{"compound": "TaSi7C8", "space_group": "R3m", "method": "r²SCAN+SOC", "average DOS within approximately ±0.4 eV of the Fermi level [states/eV per atom]": 0.117}
{"compound": "In6P2As3Sb", "space_group": "P3m1", "method": "r2SCAN", "average DOS within approximately ±0.4 eV of the Fermi level [states/eV per atom]": 0.431}
{"compound": "Zr3CuAl3Si2", "space_group": "P31m", "system": "In substituting for Al, 1 in 9", "method": "PBEsol", "average DOS within approximately ±0.4 eV of the Fermi level [states/eV per atom]": 0.418}
{"compound": "V5Mo", "space_group": "Cmmm", "method": "SCAN+rVV10", "average DOS within approximately ±0.4 eV of the Fermi level [states/eV per atom]": 1.340}
{"compound": "La2Pd2ZnSn", "space_group": "Pmc21", "method": "SOGGA", "average DOS within approximately ±0.4 eV of the Fermi level [states/eV per atom]": 0.653}
{"compound": "Ti3CN2", "space_group": "Cmcm", "method": "PBEsol", "average DOS within approximately ±0.4 eV of the Fermi level [states/eV per atom]": 0.345, "G_Hill [GPa]": 211.1, "Hill-averaged Young's modulus [GPa]": 510.0, "polycrystalline Poisson's ratio ν (Hill average)": 0.208, "longitudinal sound velocity vl (polycrystalline) [km s⁻¹]": 10.33, "polycrystalline transverse sound velocity [km s⁻¹]": 6.274}
{"compound": "ZrAu", "space_group": "P4/mmm", "system": "Ag-for-Au substitution, 1 out of 16", "method": "HISS", "average DOS within approximately ±0.4 eV of the Fermi level [states/eV per atom]": 0.829}
{"compound": "V2Te3", "system": "sheet", "method": "r²SCAN+SOC", "average DOS within approximately ±0.4 eV of the Fermi level [states/eV per atom]": 0.552}
{"compound": "Fe2Co", "space_group": "P-3m1", "method": "BEEF-vdW", "average DOS within approximately ±0.4 eV of the Fermi level [states/eV per atom]": 0.737, "spin polarization near the Fermi level [%]": -47.12, "largest local magnetic moment (spin contribution) [Bohr magnetons]": 2.549}
{"compound": "LaAg5", "space_group": "F-43m", "system": "neutral antisite Ag on the La sublattice, supercell of 24 atoms", "method": "LDA", "average DOS within approximately ±0.4 eV of the Fermi level [states/eV per atom]": 0.423}
{"compound": "Ca2RuCoSn4", "space_group": "Pm", "method": "HSE06", "average DOS within approximately ±0.4 eV of the Fermi level [states/eV per atom]": 0.398}
{"compound": "Cs2LaRuO6", "space_group": "I4/mmm", "method": "PBEsol", "average DOS within approximately ±0.4 eV of the Fermi level [states/eV per atom]": 0.534}
{"compound": "NbWTi4Si2C8", "space_group": "Pm", "method": "optB88-vdW", "average DOS within approximately ±0.4 eV of the Fermi level [states/eV per atom]": 0.334}
{"compound": "CaNb3O8", "space_group": "P1", "system": "Ti-for-Nb substitution (site 3 of 3), 1 out of 9", "method": "HSE06", "average DOS within approximately ±0.4 eV of the Fermi level [states/eV per atom]": 0.009, "net magnetic moment of the simulation cell (spin only) [Bohr magnetons]": 2, "largest local magnetic moment (spin contribution) [Bohr magnetons]": 0.729}
{"compound": "Sr2AuCu", "space_group": "P21/m", "system": "Hf substituting for Sr (next to 3 Au and 4 Cu), 1 in 16", "method": "r²SCAN+SOC", "average DOS within approximately ±0.4 eV of the Fermi level [states/eV per atom]": 0.568}
{"compound": "ScZrP2", "space_group": "R-3m", "system": "neutral missing Sc atom, supercell of 52 atoms", "method": "optB88-vdW", "average DOS within approximately ±0.4 eV of the Fermi level [states/eV per atom]": 0.334}
{"compound": "ordered Ba0.5Ca0.5", "space_group": "R-3m", "system": "Y-for-Ca substitution, 1 out of 16", "method": "HSE06", "average DOS within approximately ±0.4 eV of the Fermi level [states/eV per atom]": 1.220}
{"compound": "Sc20TaGe11", "space_group": "Amm2", "method": "AM05", "average DOS within approximately ±0.4 eV of the Fermi level [states/eV per atom]": 0.753}
{"compound": "MgHf2In3", "space_group": "P4/mmm", "system": "Hg-for-In substitution (next to 4 Hf, 4 In and 4 Mg), Hg doping level: 16.7%", "method": "PBEsol", "average DOS within approximately ±0.4 eV of the Fermi level [states/eV per atom]": 0.533}
{"compound": "Pd5AuAl6", "space_group": "P2/m", "method": "r2SCAN", "average DOS within approximately ±0.4 eV of the Fermi level [states/eV per atom]": 0.260}
{"compound": "Hf3ZrSi8", "space_group": "Cm", "method": "PBEsol", "average DOS within approximately ±0.4 eV of the Fermi level [states/eV per atom]": 0.277, "G_Hill [GPa]": 101.5, "Hill-averaged Young's modulus [GPa]": 244.5, "maximum zone-centre phonon frequency ω_max of the modelled cell [cm-1]": 445.3, "E_mix (ref. HfSi2 and ZrSi2, both Cmcm) [meV per atom]": -0.278, "polycrystalline Poisson's ratio ν (Hill average)": 0.205}
{"compound": "Ta3Nb4N7", "space_group": "I4/mmm", "method": "r²SCAN-L", "average DOS within approximately ±0.4 eV of the Fermi level [states/eV per atom]": 0.439}
{"compound": "Nb2WSi3C6", "space_group": "P3m1", "system": "neutral missing C atom (site 5 of 6), supercell of 48 atoms", "method": "r²SCAN+SOC", "average DOS within approximately ±0.4 eV of the Fermi level [states/eV per atom]": 0.290}
{"compound": "Ca2Rh3Zn", "space_group": "R-3m", "system": "neutral missing Rh atom, supercell of 24 atoms", "method": "r2SCAN", "average DOS within approximately ±0.4 eV of the Fermi level [states/eV per atom]": 0.698}